Computed values

1. Sn4Ge10SiC (P1): LDA energy relative to the composition-weighted average of Sn2Ge5Si and Sn2Ge5C in their Cm forms 9.860 meV atom⁻¹